DFT results

[DFT-LDA] Co4NiPtAl6 (No. 12): magnetic moment per atom = 0.11 μ_B/atom
[r2SCAN+rVV10] Sr2MnTeO6 (I4/m), (100) surface, 8.4 Å film (remark: not the ground state): magnetic moment per atom = 0.37 μ_B/atom
[r2SCAN+rVV10] FeWO4Cl (No. 129), nanosheet, 1-layer slab (remark: not the ground state): magnetic moment per atom = 0.71 μ_B/atom
[DFT (PBEsol)] Zr2Ge, (100) film, about 10 Å thick, with Ti for the outermost Zr: magnetic moment per atom = 0.10 μ_B/atom
[r2SCAN meta-GGA] Pd2NiAu (No. 166), (11-20) facet, 6.9 Å thick film: magnetic moment per atom = 0.38 μ_B/atom
[r2SCAN+rVV10] Fe6In2Sn3Pb (No. 44) (remark: not the ground state): magnetic moment per atom = 1.15 μ_B/atom
[HSEsol] CrFe3Sb4 (No. 164), (10-10) facet, 10.2 Å thick film: magnetic moment per atom = 1.38 μ_B/atom
[HISS] WMn2Si (No. 225), (1 1 0) facet, 6.1 Å thick film: magnetic moment per atom = 0.88 μ_B/atom
[DFT (PBEsol)] SrMn2F6 (No. 162), (10-11) facet, 10.5 Å thick film: magnetic moment per atom = 1.11 μ_B/atom
[DFT (PBEsol)] VGa4 (Im-3m): magnetic moment per atom = 0.09 μ_B/atom
[HISS] NbNiSi2 (No. 129), (1 0 0) facet, 8.9 Å thick film: magnetic moment per atom = 0.24 μ_B/atom
[HSE06 hybrid DFT] Fe2Ir3Zn (No. 123), (1 0 1) facet, 10.4 Å thick film: magnetic moment per atom = 1.47 μ_B/atom
[r2SCAN meta-GGA] MnAsS4 (No. 12): magnetic moment per atom = 0.38 μ_B/atom
[HSE06 hybrid DFT] FeCoPt2 (No. 139), (1 0 0) facet, 5.7 Å thick film: magnetic moment per atom = 1.66 μ_B/atom
[HSE06 hybrid DFT] Rh2CoSb (I4/mmm), (100) surface, 5.9 Å film: magnetic moment per atom = 0.59 μ_B/atom
[HSE06 hybrid DFT] Mn6CN2 (P-31m), (11-20) surface, 7.1 Å film: magnetic moment per atom = 2.12 μ_B/atom